Compound, System, Method, Remark, Relative energy of the initial state (zero: separated neutral site and H2O gas molecule) [eV], Apparent reaction barrier measured from the isolated neutral site and gaseous H2O [eV], Relative energy of the final state (zero: separated neutral site and H2O gas molecule) [eV]
"O vacancy in the interface region of SiO2 on Si(001), model 3", "0.1 Å into the amorphous SiO2 from interface 1, total charge 0, reaction: Si-Si + H2O → Si-OH + H-Si", r²SCAN, one path at one site in one model; not checked against measurements, 0.13, 1.87, -0.54